First-principles data

[rev-vdW-DF2] Al₂Mo₅Ru in P4̄m2 (remark: doubtful: it includes the strain energy of another functional's geometry): formation energy = -0.19 eV atom⁻¹
[LDA+SOC] BaLaIr in P3m1 (remark: doubtful: it includes the strain energy of another functional's geometry): formation energy = -0.31 eV atom⁻¹